Q: What does hybrid DFT (HSE06) give for Cs2TlF5 (P4/mmm)?
A: The volume per atom is 25.4 Å³/atom.